SevenNet-l3i5 (machine-learned potential) gives the (0001) surface of VMo6 in R-3m (6.3 Å film) a specific surface energy of 3.0 J/m².

r2SCAN+rVV10 gives a substitutional Ge impurity at the Si site (Ge(Si)) in orthorhombic silicon disulfide in Ibam, orthorhombic (1-in-16 replacement) a theoretical maximum bandgap in the neighbourhood of the Fermi energy of 2.830 eV and a theoretical ε(lowest unoccupied) − ε(highest occupied) of 2.830 eV.

r2SCAN meta-GGA predicts that a substitutional Cd impurity at the In site (Cd(In)) in NaAg2InCl6 in R3, rhombohedral (with 14.3% cadmium) has an a-axis lattice constant of 6.786 Å, a cell parameter along the c axis of 18.28 Å, an average of the 6 shortest interatomic distances from the doping site of 2.642 Å and a change in average atomic volume of -0.015 %.

N12 predicts that Zn3CoTe4O12 in P-1, triclinic has a net magnetic moment μ of 0.1 Bohr magnetons per atom.

r2SCAN meta-GGA gives SrMg4Pd2 in P4_2/mnm, tetragonal an a-axis lattice constant of 8.330 Å and a cell parameter along the c axis of 4.415 Å.

GGA-PBEsol predicts that a neutral Sr monovacancy (V(Sr)) in Sr2Zn4GaSn3 in P-4m2, tetragonal (30-atom host supercell) has a density of states within about 0.4 eV of the Fermi energy of 0.316 states/eV per atom.

r2SCAN meta-GGA predicts that a (11-20)-oriented WMo2AlN4 surface in P3m1, trigonal (7.4-Å-thick slab) has a specific surface energy of 1.4 J/m².

r2SCAN meta-GGA gives a (1 0 0)-oriented CrB-type vanadium monoboride surface in Cmcm, orthorhombic (9.0-Å-thick slab) a density of states within about 0.2 eV of the Fermi energy of 0.601 states/eV per atom.

HSE06 hybrid DFT predicts that a substitutional Mo impurity at the Mg site (Mo(Mg)) in alpha-magnesium sesquicarbide (1-in-16 replacement) (remark: doubtful: the cell isn't fully relaxed) has a theoretical maximum bandgap in the neighbourhood of the Fermi energy of 1.190 eV and a theoretical ε(lowest unoccupied) − ε(highest occupied) of 1.190 eV.

r2SCAN meta-GGA gives Rh2Ni3 in R-3m, rhombohedral (remark: doubtful) an average volume per atom of 12 Å^3/atom.

HSE06 hybrid DFT gives a (1 0 0)-oriented orthorhombic perovskite cadmium metastannate surface (5.6-Å-thick slab) a mean nearest-neighbour (NN) spacing of 2.040 Å, a distance between the top and bottom atomic planes of the slab of 4.809 Å and a minimum atomic pair distance r_min of 1.970 Å.

r2SCAN meta-GGA gives neutral Sc on the Au site (Sc(Au)) in ScPdAuAg in I-4m2, tetragonal (32-atom cell, chemical potentials of the pure elements) an E_f of 0.8 eV.

r2SCAN meta-GGA predicts that a (100)-oriented film of MoRu2Ni (~8 Å thick ({11-20} of the parent hexagonal lattice), outermost Ni replaced by Pt) has a workfunction of 4.6 eV.

vdW-DF2 predicts that a substitutional Bi impurity at the Sn site (Bi(Sn)) (site 2 of 3) in La2Pd3TiSn4 in C222, orthorhombic (1-in-12 replacement) (remark: doubtful: it includes the strain energy of another functional's geometry) has a ΔE_sub of 0.4 eV.

DFT-LDA gives a neutral Mo monovacancy (V(Mo)) (site 1 of 2) in TiMo2Se6 in P3m1, trigonal (36-atom cell, chemical potentials of the pure elements) (remark: doubtful: it includes the strain energy of another functional's geometry) an E_f of 5.3 eV.

r2SCAN+D3(BJ)-ATM predicts that Zr4InGe in P4/mcc, tetragonal has an E_f of -0.5 eV per atom.

GGA-PBEsol gives a substitutional Fe impurity at the Ir site (Fe(Ir)) in Cu3Au-type TiIr3 (1-in-24 replacement) a density of states within about 0.4 eV of the Fermi energy of 0.755 states/eV per atom, a spin polarization near the Fermi level of -4.65 %, a total magnetic moment per cell of 1.638 Bohr magnetons and a maximum spin magnetic moment on a single atom of 1.874 Bohr magnetons.

HSE06 hybrid DFT gives hexagonal tungsten disilicide a theoretical maximum bandgap in the neighbourhood of the Fermi energy of 0.459 eV and a theoretical ε(lowest unoccupied) − ε(highest occupied) of 0.459 eV. When WSi2 (hexagonal, P6222) is measured, the band gap is 0.4 eV (film, thermal gap from intrinsic region above 800 K, metastable phase, sheet resistivity vs temperature).

DFT-LDA gives a substitutional Ga impurity at the Sn site (Ga(Sn)) (next to 4 Si) in ordered Si0.5Sn0.5 in Cm, monoclinic (with 12.5% gallium) a density of states within about 0.4 eV of the Fermi energy of 0.162 states/eV per atom.

GGA-PBEsol predicts that a (0 1 0)-oriented lithium zirconate surface in Cmmm, orthorhombic (4.7-Å-thick slab) has a specific surface energy of 0.6 J/m².

HSE06 hybrid DFT gives a (1 1 0)-oriented Fe5PtPd3Ni surface in P4mm, tetragonal (3.7-Å-thick slab) a workfunction of 4.5 eV.

EAM (force field) gives TiFe3Al2 in P4/mmm, tetragonal a bulk elastic modulus of 87 GPa.

rev-vdW-DF2 gives a substitutional In impurity at the Pt site (In(Pt)) (next to 6 Se) in PtSeTe in C2/m, monoclinic (with 12.5% indium) a density of states within about 0.4 eV of the Fermi energy of 0.311 states/eV per atom.

MACE-MPA-0 (machine-learned potential) gives NiSbTe in P2_13, cubic a softest optical mode frequency at q = 0 (negative if unstable) of 67.43 cm-1.